AcMnAsO₆ in P312 by HSE06 => theoretical minimum direct band gap 4.33 eV, theoretical energy gap including spin-orbit interaction 4.23 eV
C₃H₈ON₂ in P2₁2₁2 by r2SCAN+rVV10 => average net Bader charge per C atom 0.91 e, average net Bader charge per H atom 0.15 e, average net Bader charge per O atom -1.30 e, average net Bader charge per N atom -1.31 e
Y₄Mg₃Fe₂ in P2/m by r²SCAN => distance between nearest iron atoms 2.19 Å, closest Y–Fe contact distance 2.80 Å, closest Mg–Fe contact distance 3.10 Å
Ba₂AuSe in Cmcm by r2SCAN+rVV10 => heat of formation -1.52 eV per atom